According to r2SCAN+rVV10, initially bare monoclinic HfO2(-111), after adsorbing 3.1 HBr per nm² (1.31 nm² cell) (remark: a rebuilt layer, which a real surface needn't reach; from a provisional projection) has a mean ICOHP of the intact back bonds to Hf before the modification (surface O bonded to 1 H of the added atoms) of -7.00 eV and a mean ICOHP of the intact back bonds to Hf after the modification (surface O bonded to 1 H of the added atoms) of -4.47 eV.